{"formula": "methylated amorphous SiO2 (a model of SiOCH), with 2.8 Si-CH3 and 1.4 OH per nm²", "case": "tricarbonyl(1,3-cyclohexadiene)ruthenium adsorbed on a full inhibitor layer of (dimethylamino)trimethylsilane (bound by SiMe3(NMe2) + H* → SiC3H9* + C2H7N; 0.7 per nm²), 1.45 nm² cell, gas at 10 Pa", "xc": "transition-state theory on ωB97M-V//r2SCAN+rVV10", "remark": "not checked against measurements; one patch of a glass that a learned potential made; the slab may have a lower form; with estimated vibrations", "log10 of the equilibrium fractional coverage by the intact molecule, ignoring reactions (250 °C)": -8.2}